DFT results

We ran RPBE on Cl on Al's site near Al on Ru's site in Ru2Al3 (space group I4/mmm, no. 139) (remark: not checked against measurements) and found that its formation energy relative to that of off-center Cl on Ru's site is 0.08 eV.